Ca2Pb3SnSb2 in #115, +1.5% shear deformation between [110] and [001] / PET-OMAD-S (machine-learned potential) / energy relative to the unstrained cell: 0.398 meV/atom / shear stress: 0.312 GPa
ordered Si0.5Sn0.5 in #156, +3% biaxial strain parallel to (0001), zero out-of-plane strain / GFN1-xTB (tight binding) / energy relative to the unstrained cell: 13.18 meV/atom / mean in-plane stress, positive in tension: 2.672 GPa
GaNbO4 in #12, +1.5% biaxial strain parallel to (010), zero out-of-plane strain / PET-OMat-S (machine-learned potential) / energy relative to the unstrained cell: 6.182 meV/atom / mean in-plane stress, positive in tension: 4.856 GPa
ordered Ge0.25Si0.75 in #115, -3% isotropic strain within the (100) plane / GFN1-xTB (tight binding) / energy relative to the unstrained cell: 20.73 meV/atom / mean in-plane stress, positive in tension: -4.850 GPa
HfTi2VO8 in #65, +0.8% isotropic strain within the (010) plane / PET-OMat-S (machine-learned potential) / energy relative to the unstrained cell: 2.476 meV/atom / mean in-plane stress, positive in tension: 4.346 GPa
orthorhombic tridymite (SiO2) in #20, +1.5% uniaxial strain parallel to [010] / DFT (r2SCAN) / energy relative to the unstrained cell: 0.711 meV/atom / uniaxial stress, positive in tension: 1.048 GPa
GaAlAsSb in #160, -1% isotropic strain within the (0001) plane / PET-MAD-S 1.6+D3(BJ) (machine-learned potential) / energy relative to the unstrained cell: 2.210 meV/atom / mean in-plane stress, positive in tension: -1.401 GPa
SnGeSi in #44, uniaxial [100] strain of +3%, laterally clamped / LAK / energy relative to the unstrained cell: 8.891 meV/atom / uniaxial stress, positive in tension: 3.441 GPa
18R-ZnS in #160, +1% isotropic strain within the (0001) plane / Stillinger-Weber (force field) / energy relative to the unstrained cell: 1.154 meV/atom / mean in-plane stress, positive in tension: 0.921 GPa
Cd2HgSTe2 in #44, -0.8% uniaxial strain parallel to [001] / DFT-LDA / energy relative to the unstrained cell: 0.144 meV/atom / uniaxial stress, positive in tension: -0.192 GPa
ordered Sn0.1Si0.4Ge0.5 in #8, uniaxial [001] strain of -3%, laterally clamped / GFN1-xTB (tight binding) / energy relative to the unstrained cell: 9.461 meV/atom / uniaxial stress, positive in tension: -4.313 GPa
Ti2ZrCN2 in #156, +1% uniaxial strain parallel to [1-100] / PET-OMat-S (machine-learned potential) / energy relative to the unstrained cell: 1.268 meV/atom / uniaxial stress, positive in tension: 3.729 GPa
YLaSiGeO7 in #1, +3.6% isotropic strain within the (010) plane / DFT (PBEsol) / energy relative to the unstrained cell: 18.50 meV/atom / mean in-plane stress, positive in tension: 5.644 GPa
Fe3Pt4Ni5 in #47, +1.2% uniaxial strain parallel to [001] / MACE-MPA-0 (machine-learned potential) / energy relative to the unstrained cell: 1.045 meV/atom / uniaxial stress, positive in tension: 2.163 GPa
Ni6AuHg in #187, +2.25% biaxial strain parallel to (11-20), zero out-of-plane strain / DFT (PBEsol) (remark: doubtful) / energy relative to the unstrained cell: 15.07 meV/atom
MnCoNi2 in Pmmm, -3.6% uniaxial strain along [100] / DFT (PBEsol) (remark: doubtful) / energy relative to the unstrained cell: 14.11 meV/atom
Cd3STe2 in I-4m2, -1% biaxial strain in the (100) plane / PET-OMAD-S (machine-learned potential) / energy relative to the unstrained cell: 1.311 meV/atom / mean in-plane stress, positive in tension: -0.695 GPa
ordered GaP0.4As0.6 in #160, +2.25% uniaxial strain parallel to [11-20] / PET-OMAD-S+D3(BJ) (machine-learned potential) / energy relative to the unstrained cell: 3.291 meV/atom / uniaxial stress, positive in tension: 2.248 GPa
GaNbC2 in #186, +3% isotropic strain within the (11-20) plane / DFT (PBEsol) (remark: doubtful) / energy relative to the unstrained cell: 16.44 meV/atom
ordered GaSe0.5S0.5, free-standing 2D crystal, both in-plane lattice constants changed by +4.5% / PET-OMAD-S (machine-learned potential) / energy relative to the unstrained cell: 31.62 meV/atom / mean in-plane stress, positive in tension: 3.475 N/m
ScInO3 in #155, -3% isotropic strain within the (0001) plane / DFT (PBEsol) / energy relative to the unstrained cell: 23.50 meV/atom / mean in-plane stress, positive in tension: -10.16 GPa
GeSi2O6 in #5, -2.4% isotropic strain within the (001) plane / SevenNet-l3i5 (machine-learned potential) / energy relative to the unstrained cell: 3.827 meV/atom / mean in-plane stress, positive in tension: -1.940 GPa
Mn2SeTe in P-6m2, +0.8% biaxial strain in the (0001) plane / PET-OMat-S (machine-learned potential) / energy relative to the unstrained cell: 0.602 meV/atom / mean in-plane stress, positive in tension: 0.535 GPa
Ti5VO10 in #38, +3% biaxial strain parallel to (001), zero out-of-plane strain / DFT (PBEsol) (remark: doubtful) / energy relative to the unstrained cell: 24.96 meV/atom